1. clean Ga-adatom GaN(0001)-(2×2) surface, reaction Al(CH3)3(g) → Al(CH3)2* + CH3* (dissociative adsorption; Al(CH3)2 goes to the Ga rest atom and CH3 to the Ga adatom) at an adatom and the nearest rest atom (bare Ga and bare Ga), 1.05 nm² supercell: r2SCAN+rVV10 (remark: the saddle covers only a later part of the step) d(Al–Ga) at the TS (bond formed) 3.53 Å, d(C–Ga) at the TS (bond formed) 2.00 Å, d(Al–C) at the TS (bond cleaved) 2.85 Å, lower bound on ν‡ (imaginary mode, absolute value) 74 cm-1